Simulation summary

Formula	Space group	System	Method	Remark	Result
Si4O5N2 (amorphous)	-	reaction Si-N + HBr → Si-Br + H-N of one molecule with one Si-N bond, transition state, 1.73 Å bond chosen as representative, attacked site SiO_3N_1, leaving N bound to 3 Si at 111° and 117° to the reacting bond	r2SCAN+rVV10	a learned potential made the glass; the highest of 2 saddles; the attacked bond doesn't fully break	net atomic charge on the attacked Si (Bader) 3.22 e; leaving N Bader charge -2.14 e; net Bader charge on the reacting molecule's Br -0.52 e; Bader charge on the transferred H atom 0.37 e
gaseous Rh(CO)(PF3)	-	name: carbonyl(trifluorophosphine)rhodium	binary-encounter-Bethe (BEB) theory on G0W0 levels//ωB97X-D3(BJ)	not checked against measurements	maximum of the total ionization cross section σ_ion(E) for electron collisions 15.9 Å²; electron energy at the ionization cross section maximum 92 eV
silicon (100) surface, initially bare with p(2×2) buckled dimers, with 6.8 × 10¹⁴ N atoms/cm² adsorbed	-	removal of one surface atom as Si(g), 1.18 nm² surface cell	RPBE//r2SCAN+rVV10	not checked against measurements; a rebuilt layer, which a real surface needn't reach; an upper bound	ΔE_rem (minimum over sites found, any ligands supplied by the surface) 4.59 eV
gaseous BMe3(PMe3)	-	name: trimethyl(trimethylphosphine)boron	r2SCAN-D4//ωB97X-D3(BJ)	not checked against measurements	vertical ionization potential 8.58 eV; adiabatic IP 7.85 eV
acid hydrolysis of the Hf–N bond by aqueous H3O⁺ in the HfF3-NH2 cluster model of an oxidized hafnium nitride surface	-	3 extra explicit H2O, [etchant] = 1 M, hydrolysis pathway	LC-ωPBE-D3(BJ)/SMD//B3LYP-D4	this method missed its lab check; includes the metal's uptake of water; the metal may hold too few waters	G_rel of the reactant complex (RC) at 25 °C, with the infinitely separated reactants set to zero -159.9 kJ mol⁻¹; Gibbs free energy of the TS relative to separated reactants, Hf-N cleavage with H transfer, at 25 °C -111.5 kJ mol⁻¹; product-complex free energy at 25 °C, referenced to the free reactants -180.5 kJ mol⁻¹
amorphous In-Zn-O with In:Zn = 5:1	-	O atom (of a hydroxyl; neighbours Zn at 1.91 Å (which has 3 O), Zn at 1.96 Å (4 O); H at 1.000 Å; 1.0 Å from the defect) at interstitial H (charge -1; as a hydroxyl; nearest metals Zn at 2.4 Å, Zn at 2.4 Å, Zn at 2.5 Å, In at 2.5 Å and In at 3.1 Å)	HSE06 ΔSCF on r2SCAN geometries	a learned potential made the glass; metals trap two of the electrons, and in HSE06 such forms are almost never as stable as charge +1; includes a lasting rearrangement of the glass; without the cell's charged background, about 0.2 eV higher per unit of positive charge	O 1s XPS binding energy shift vs. the mean over O atoms in the defect-free film 0.61 eV
the third transition state in the aqueous cleavage of the Sc-N bond of ScF2(H2O)-NHSc(OH)2(H2O) (a cluster model of ScN) by HF2⁻	-	3 further explicit waters, etchant at 1 mol/L, a path on which the metal first binds the new group; at this point: Sc-N breaks and H transfer	B3LYP-D4/C-PCM	-	Sc–N(leaving group) distance 2.929 Å; imaginary frequency (absolute value) 218 1/cm
gas-phase protolysis WHCp2F + HF → WCp2F2 + H2	-	-	ωB97X-D3(BJ)	-	newly formed W–F bond distance in product 1 1.98 Å; Mayer bond order of the first product's new tungsten–fluorine bond 0.84; Hirshfeld charge of W in the first product 0.43 e; H–H bond distance (new bond, second product) 0.76 Å; Mayer BO (new H-H bond, product 2) 1.00
zinc-blende InP	F-43m	interstitial Na, charge +1, no free-carrier scattering, 1e20 defects/cm³	r2SCAN + T-matrix and Boltzmann transport	this method missed its lab check on dopants that give free carriers; the defect's scattering is probably a little low	loss of lattice thermal conductivity (LTC) at 300 K 46 %; additional thermal resistivity at 300 K 13 m K/kW
C on O's site with added H near the interface of amorphous Al2O3 on amorphous InGaZn4O7	-	6.6 Å into the amorphous InGaZn4O7 from interface 1	HISS	one site in one model; the glass itself may hold the carrier; the passivant doesn't stay bonded at the defect; includes a wider rearrangement of the stack; an unsure charge correction; its depth differs with its charge; the same calculation in HSE06 missed its lab check	defect level (+5/+3) above EV of a-InGaZn4O7 2.82 eV
amorphous indium gallium zinc oxide with an atomic ratio of In:Ga:Zn = 2:1:1	-	O atom (bonded to 2 In, 1 Ga and 1 Zn; 4.00 Å from the defect) at an O vacancy with one H 2.2 Å away (charge -1; as H on metal; the missing O was bonded to 1 In and 2 Ga; the metals nearest to the vacant site are Ga at 1.0 Å, Ga at 1.8 Å, In at 2.7 Å, In at 3.0 Å and Zn at 3.4 Å)	r²SCAN	such values missed their lab check; a learned potential made the glass; metals trap two of the electrons, and in HSE06 such forms are almost never as stable as charge +1	¹⁷O NMR quadrupolar coupling parameter C_Q -1.15 MHz; EFG asymmetry parameter η 0.67
polar orthorhombic (Pca2_1) HfO2, Sr on 3.12% of cation sites, compensating O vacancies on 1.56% of O sites, uncompensated O vacancies on 3.12% of O sites	-	cell relaxed to zero stress, single Hf31SrO61 SQS, all units switched together via the tetragonal structure	HSE06 on r2SCAN+rVV10 geometries	not checked against measurements	ferroelectric switching barrier 64.8 meV per formula unit